Calculated properties

Task: estimate the one-shot HSE06 on r²SCAN+rVV10 orbitals and geometries result for a free-standing rock-salt (Fm-3m) GaN(110) slab with 10 cation layers (double-sided adsorption, 5 H$_{2}$O per side per (2×2) cell of 50 Å²) (remark: not checked against measurements).
Answer: energy relative to bulk wurtzite (P63mc) and isolated H$_{2}$O at 0 K 621.2 meV per cation and parent-phase energy above bulk wurtzite (P63mc) 971.7 meV per cation

Task: estimate the PBEsol on r²SCAN+rVV10 geometries result for a substrate-free (100) slab of 6 cation planes cut from body-centered tetragonal AlN (space group P42/mnm) (hkl for a 5.3 × 5.3 × 3.1 Å cell, 2×1 in-plane cell, +3 H$_{2}$O per face per 33 Å²) (remark: not checked against measurements).
Answer: energy relative to bulk wurtzite (P63mc) and isolated H$_{2}$O at 0 K -215.4 meV per cation and parent-phase energy above bulk wurtzite (P63mc) 76.8 meV per cation